Calculated properties

CaInPt2Sn (space group P2_1/m)
functional: DFT (r2SCAN)
calculated energy gap: 0.00 eV

Ag5Zn2Al4 (space group C2/m)
functional: DFT (r2SCAN)
main component Vzz of the EFG tensor at Zn: -2.53 ×10²¹ V/m²
Zn-site field-gradient asymmetry parameter: 0.99
modulus of the zinc nuclear quadrupole coupling e²Qq/h: 7.45 MHz
frequency of the uppermost Zn NQR line: 1.97 MHz